DFT results

* Mg2SnGeN4 [Pmn21], at 600 kelvin: r2SCAN meta-GGA lattice thermal conductivity along the a axis within a single 100 nm grain 13 W m⁻¹ K⁻¹, lattice thermal conductivity κL of an individual 100 nm crystallite along the b axis 6.7 W m⁻¹ K⁻¹, phonon thermal conductivity in the c direction inside one 100 nm grain 11 W m⁻¹ K⁻¹
* alpha-alane (AlH3), conduction electrons: r²SCAN with spin–orbit coupling S at carrier concentration 1e+18 cm⁻³ and T = 600 K -449 μV/K, S at carrier concentration 1e+19 cm⁻³ and T = 600 K -256 μV/K, S at carrier concentration 1e+20 cm⁻³ and T = 600 K -95 μV/K
* AgSeO3 [C2/m]: r²SCAN+rVV10 and HSE06 strongest infrared line wavenumber 601 1/cm, band strength A of the most intense IR absorption 1035 km/mol, sum of infrared (IR) band intensities 2811 km/mol, highest polar longitudinal optical phonon frequency 821 1/cm
* β-FeSe [P4/nmm], at 300 kelvin: r²SCAN+rVV10 median free path of the heat carriers 36 nm, median speed of heat-carrying phonons 1.9 km s⁻¹, median lifetime of heat-carrying phonons 16 ps
* Gd2Mo2O7 [I41/a]: r²SCAN+U rms vibrational amplitude of gadolinium along a single axis at T = 298 K 0.082 Å, rms vibrational amplitude of molybdenum along a single axis at T = 298 K 0.055 Å, rms vibrational amplitude of oxygen along a single axis at T = 298 K 0.078 Å
* Ga2TeSe2 [Cc]: r²SCAN+rVV10 and r²SCAN (remark: signs depend on the cell's orientation) piezo constant e11 0.20 C m⁻², piezo constant e12 0.11 C m⁻², piezo constant e13 -0.07 C m⁻², piezo constant e15 0.08 C m⁻², piezo constant e24 0.11 C m⁻², piezo constant e26 0.03 C m⁻²
* MgZn2MoN4 [I-42m]: r2SCAN meta-GGA square of the largest thickness-shear coupling factor k 1.5 %, largest effective transverse piezoelectric coefficient of a clamped film 0.57 C m⁻², largest energy harvesting figure of merit e31,f²/ε 2.4 GPa
* LaB3O6 [C2/c], at 600 K: r2SCAN meta-GGA median vg of heat-carrying phonons along the direction of lowest κ 2.4 km s⁻¹, median lifetime of phonons carrying heat along the worst-conducting direction 2.6 ps
* YCoGa5 [P4/mmm]: r2SCAN meta-GGA maximum phonon energy 33 meV
* BaLa2Ta2N6 [I4/mmm]: r2SCAN meta-GGA u_rms,∥c(N, 298 K) 0.108 Å, rms vibrational amplitude of nitrogen in a direction perpendicular to c at 298 K 0.106 Å
* AuGeAs [C2]: HSE06 with spin–orbit coupling Seebeck coefficient S of the undoped material at 300 K along the principal axis of lowest conductivity -634 μV/K, Seebeck coefficient S of the undoped material at 600 K along the principal axis of lowest conductivity -335 μV/K, Seebeck coefficient S of the undoped material at 900 K along the principal axis of lowest conductivity -198 μV/K
* MgCd4O5 [I4/m], electrons: HSE06 with spin–orbit coupling S at carrier concentration 1e+18 cm⁻³ and T = 900 K -432 μV/K, S at carrier concentration 1e+19 cm⁻³ and T = 900 K -240 μV/K, S at carrier concentration 1e+20 cm⁻³ and T = 900 K -87 μV/K
* Cs2RbMn2F7 [I4/mmm], at 300 kelvin: r²SCAN+U lattice thermal conductivity along the a axis within a single 100 nm grain 1.6 W m⁻¹ K⁻¹, lattice thermal conductivity κL of an individual 100 nm crystallite along the b axis 1.6 W m⁻¹ K⁻¹, phonon thermal conductivity in the c direction inside one 100 nm grain 0.69 W m⁻¹ K⁻¹
* CdSnSbAs [I212121], at 300 kelvin: r²SCAN+rVV10 lattice thermal conductivity along the a axis within a single 100 nm grain 2.2 W m⁻¹ K⁻¹, lattice thermal conductivity κL of an individual 100 nm crystallite along the b axis 2.4 W m⁻¹ K⁻¹, phonon thermal conductivity in the c direction inside one 100 nm grain 1.9 W m⁻¹ K⁻¹
* Sr3In2P4 [Pnnm]: r²SCAN+rVV10 Sr-projected mean phonon frequency 114 1/cm, In-projected mean phonon frequency 120 1/cm, P-projected mean phonon frequency 238 1/cm
* Cd4BeTe5 [I-4], conduction electrons: HSE06 with spin–orbit coupling S at carrier concentration 1e+18 cm⁻³ and T = 300 K -227 μV/K, S at carrier concentration 1e+19 cm⁻³ and T = 300 K -79 μV/K, S at carrier concentration 1e+20 cm⁻³ and T = 300 K -22 μV/K
* SrMo2O2(P2O7)2 [P21/c], at 600 kelvin: r²SCAN+U phonon thermal conductivity 1.1 W m⁻¹ K⁻¹, lattice thermal conductivity κ_pure of isotopically pure material 1.1 W m⁻¹ K⁻¹, lattice thermal conductivity κL for 100 nm grains 1.1 W m⁻¹ K⁻¹, lattice thermal diffusivity 0.41 mm²/s, isochoric volumetric heat capacity 2.78 MJ/(m³ K), mode-heat-capacity-weighted average anharmonic linewidth as a percentage of frequency 5.7
* ZrMo2O8 [P-31c]: r²SCAN and r²SCAN+rVV10 (remark: has imaginary modes) highest polar longitudinal optical phonon frequency 1021 1/cm
* Ca2GaSbO6 [P21/c]: r2SCAN meta-GGA highest phonon frequency ω_max 757 1/cm, phonon band centre 350 1/cm, Debye temperature from the mean phonon frequency 672 K, max. phononic bandgap width 49 1/cm, ZPVE 65.2 meV atom⁻¹, gravimetric heat capacity at constant volume (298 K) 0.526 J/g·K
* Cu2CdIn2Se5 [Cm]: r²SCAN with spin–orbit coupling (remark: The undoped crystal's own electrons and holes change the coefficient by 10 μV/K or more up to 10¹⁹ per cm³ at 300 K, up to 10²⁰ at 600 K and up to 10²⁰ at 900 K, and the second set's often at heavier doping and lower temperature too. Those values, of which some even have their sign reversed, hang on the gap, and on giving electrons and holes the same relaxation time. r2SCAN can close a real gap. HSE06 gives these bands a gap of 0.58 eV) ni(300 K) 2.1e+18 cm^-3, ni(600 K) 7.2e+18 cm^-3, ni(900 K) 1.6e+19 cm^-3
* Ca4Sn3GeN8 [R-3m], at 300 kelvin: r2SCAN meta-GGA phonon thermal conductivity 3.7 W m⁻¹ K⁻¹, lattice thermal conductivity κ_pure of isotopically pure material 3.8 W m⁻¹ K⁻¹, lattice thermal conductivity κL for 100 nm grains 3.0 W m⁻¹ K⁻¹, lattice thermal diffusivity 1.4 mm²/s, isochoric volumetric heat capacity 2.60 MJ/(m³ K), mode-heat-capacity-weighted average anharmonic linewidth as a percentage of frequency 4.7
* Hf3C2N [P-3m1]: r2SCAN meta-GGA first-neighbor distance r(Hf–C) 2.26 Å, first-neighbor distance r(Hf–N) 2.33 Å
* La3InO6 [Cmc21]: r2SCAN meta-GGA high-frequency dielectric constant 4.21, ionic part of the relative permittivity 13.5, refractive index 2.05, birefringence δ 0.060, sub-gap reflectivity R 0.119, electronic polarisability 20.3 Å³ per formula unit
* shimazakiite-4O (Ca2B2O5): r2SCAN meta-GGA rms vibrational amplitude of calcium along a single axis at T = 298 K 0.083 Å, rms vibrational amplitude of boron along a single axis at T = 298 K 0.081 Å, rms vibrational amplitude of oxygen along a single axis at T = 298 K 0.095 Å